- orthorhombic HfSnGe2O8 (100) surface in Cmmm, no. 65, 9.7 Å film: vdW-DF3-opt2 (remark: doubtful: it includes the strain energy of another functional's geometry) γ_surf 1.32 J m-2
- tetragonal La5PSe4 (001) surface in I4/mmm, no. 139, 15.0 Å film: DFT-HSE06 (remark: doubtful: it includes the strain energy of another functional's geometry) γ_surf 0.56 J m-2
- La2YNi2B2N3 in I4/mmm, (100) surface, 3.6 Å film: vdW-DF2 (remark: doubtful: it includes the strain energy of another functional's geometry) γ_surf 1.18 J m-2
- tetragonal BaPtGa (100) surface in P4/nmm, no. 129, 4.6 Å film: DFT-HSE06 (remark: doubtful: it includes the strain energy of another functional's geometry) γ_surf 0.50 J m-2
- TaCuGe in Pnma, (001) surface, 14.7 Å film: DFT-PBEsol γ_surf 2.19 J m-2
- orthorhombic Cs2AgNbS4 (010) surface in Fddd, no. 70, 14.1 Å film: DFT (LDA) (remark: doubtful: it includes the strain energy of another functional's geometry) γ_surf 0.24 J m-2
- orthorhombic Pt6Cu5As (001) surface in Immm, no. 71, 17.6 Å film: DFT-r2SCAN γ_surf 2.06 J m-2
- monoclinic Sr2Pt2InSn3 (010) surface in Cm, no. 8, 11.1 Å film: PET-MAD-S 1.6 (machine-learned potential) γ_surf 0.94 J m-2
- tetragonal ThAsS (101) surface in P4/nmm, no. 129, 10.7 Å film: DFT-PBEsol γ_surf 0.98 J m-2
- cubic YPd2Sn (110) surface in Fm-3m, no. 225, 7.1 Å film: r²SCAN+SOC γ_surf 1.07 J m-2
- hexagonal ZrO (10-10) surface, 16.7 Å film: MACE-MPA-0 (machine-learned potential) γ_surf 0.79 J m-2
- monoclinic ZrO2 (001) surface in C2/m, no. 12, 13.0 Å film: DFT-r2SCAN γ_surf 1.36 J m-2 [experiment: ZrO2 (amorphous): mean surface energy = 0.7 J/m² (surface enthalpy, derived from calorimetric data)]